Crystal	Space group	Case	Method	Remark	Result
orthorhombic SnSi7C8	Fmm2	In atom occupying a Si lattice site (In_Si) (site 1 of 3), 1 out of 14	DD-RSH-CAM	-	calculated energy separation between the highest filled and lowest empty states 0.000 eV
PbSn2Te3	Immm	(100) surface, 6.7 Å film	r2SCAN	doubtful	vacuum work function 4.4 eV
tetragonal RhNiP	P4/nmm	-	PBEsol+DMFT	-	largest persistent d-electron local moment in the paramagnet 0.023 μB; max. instantaneous d moment 1.188 μB; m*/m_band 1.146
BaCaCu2Si2	P-3m1	(11-20) surface, 8.2 Å film	vdW-DF3-opt1	doubtful: it includes the strain energy of another functional's geometry	surface formation energy 1.1 J/m^2
triclinic SnSi5C2Ge4	P1	neutral Sn-on-Si antisite (Sn_Si) (site 5 of 5), 24-atom cell, chemical potentials of the pure elements	HSE06	doubtful: it includes the strain energy of another functional's geometry	defect formation enthalpy ΔH_f 0.8 eV
trigonal ZrRh3Zn2	P-3m1	neutral Rh-on-Zn antisite (Rh_Zn) (site 3 of 3), 36-atom cell, chemical potentials of the pure elements	r2SCAN	-	defect formation enthalpy ΔH_f 1.8 eV
Cd4Se2STe	Cm	-	LAK	doubtful: it includes the strain energy of another functional's geometry	formation energy from the elements -0.8 eV atom⁻¹
rhombohedral Y3Pd2Al7	R-3m	-	r2SCAN	-	a 5.492 angstrom; unit-cell edge length c 25.92 angstrom
monoclinic MoWTi4Al6	Cm	-	LAK	doubtful: it includes the strain energy of another functional's geometry	E_mix (ref. WTi2Al3 and MoTi2Al3, both Amm2) 0.065 meV/atom
hexagonal YAgAl	P-6m2	(11-20) surface plane, 11.4 Å thick	HSE12s	-	calculated bandgap energy 0.0 eV
monoclinic YAgSSe	P2_1	As atom occupying a Se lattice site (As_Se), 1 out of 8	r²SCAN-L	-	calculated widest band gap in the vicinity of the Fermi level 1.060 eV; calculated energy separation between the highest filled and lowest empty states 0.000 eV
tetragonal Ba2CuSi2O7	P-42_1m	N atom occupying an O lattice site (N_O) (site 1 of 3), 1 out of 28	MACE-MPA-0 (machine-learned potential)	-	energy of substitution 4.7 eV
HgZnS2	-	(11-20) film, about 8 Å thick (on the ordered crystal's own axes), with Se for the outermost S	HSE06	-	calculated bandgap energy 2.4 eV
tetragonal Ti2Ru3Ga	P4/mmm	(101) surface plane, 11.5 Å thick	PBEsol	-	mean density of states in a window of roughly ±0.2 eV centred on E_F 0.516 states/eV per atom
monoclinic Ti3CoAl8	P2/m	-	LDA	-	mean density of states in a window of roughly ±0.4 eV centred on E_F 0.492 states/eV per atom
RbK2NbO4	I-42m	-	HSE06	doubtful	hole effective mass (harmonic mean over directions) 3.644 m0
La2CN3Cl	Cmmm	Te substituting for Cl, 1 in 4	r²SCAN+rVV10	-	calculated energy separation between the highest filled and lowest empty states 0.000 eV
monoclinic Sc2Mn2Ga2C	C2/m	(010) surface plane, 8.2 Å thick	HSE06	doubtful	vacuum work function 3.5 eV
tetragonal La2Hf2O5Se2	I4/mmm	(101) surface plane, 4.0 Å thick	HSE06	-	electron affinity (EA) 2.2 eV
orthorhombic AuCu4	Immm	neutral Cu monovacancy (V_Cu) (next to 1 Au and 11 Cu), 35-atom simulation cell	r2SCAN	-	mean density of states in a window of roughly ±0.4 eV centred on E_F 0.287 states/eV per atom
monoclinic Ni6CuAgSnPb11	Pm	-	HSE06	-	mean atomic volume 22 Å3/atom
orthorhombic Hf3Pt2PdZnIn2	Amm2	(010) surface plane, 12.9 Å thick	vdW-DF-cx	doubtful: it includes the strain energy of another functional's geometry	surface formation energy 2.0 J/m^2
trigonal K3Na3Bi2	P3m1	(11-20) surface plane, 14.1 Å thick	r²SCAN+SOC	doubtful: it includes the strain energy of another functional's geometry	surface formation energy 0.3 J/m^2
cubic MgYNiCu	F-43m	In atom occupying a Mg lattice site (In_Mg), 1 out of 8	HSE06	-	mean density of states in a window of roughly ±0.4 eV centred on E_F 0.540 states/eV per atom